Simulation summary

| Crystal | Case | Functional | Remark | Result |
|---|---|---|---|---|
| Si(001)-(2×1)-Cl surface | reaction GeCl2(g) + Cl* → GeCl3* (insertion in a surface bond) at a surface Ge atom next to Ge, A = 2.36 nm² per surface cell | r²SCAN+rVV10 | not checked against measurements | activation energy from the adsorbed state 0.59 eV; apparent barrier referenced to separated reactants 0.21 eV; ΔE‡_rev 0.94 eV; overall kinetic barrier (largest cumulative energy climb between any state and a later one) 0.59 eV |
| methylated a-SiO2 (SiOCH model) with 2.8 Si-CH3 and 1.4 OH per nm² | reaction BuPO3H2 → O2P(OH)Bu* + H* (by O-H scission, opening one of the surface's Si-O bonds; BuPO3H2 = butylphosphonic acid), A = 1.45 nm² per cell | HSE06-D3(BJ)//r²SCAN+rVV10 | r2SCAN+rVV10 missed its lab check on barriers; a lower path may exist; one patch of a glass that a learned potential made; the slab may have a lower form | activation barrier from the adsorbed state 1.68 eV; transition-state energy referenced to the reactants at infinite separation 0.33 eV |
| clean silicon (001) 2×1 surface under an equibiaxial in-plane strain of −3.0% | reaction Ga (second layer) + Si (top layer) → Ga (top layer) + Si (second layer) (direct exchange between the top two layers; the two bonded atoms swap places directly, with no adatom or vacancy to help), A = 2.22 nm² per surface cell | rev-vdW-DF2//r²SCAN+rVV10 | not checked against measurements | ΔE‡ (from an intermediate) 0.72 eV; ΔE‡_rev 1.36 eV |
| otherwise hydrogen-terminated Si(111) surface | reaction Cl* + H* → HCl(g) (recombinative desorption) at two neighbouring top atoms (Si-Cl and Si-H), A = 1.15 nm² per surface cell | HSE06-D3(BJ)//r²SCAN+rVV10 | r2SCAN+rVV10 missed its lab check on barriers; the saddle may be that of another motion | forward activation energy 3.10 eV; reverse reaction barrier relative to the adsorbed product state 0.03 eV; ΔE‡_overall, largest rise from any state to a subsequent one, desorption step included 3.18 eV |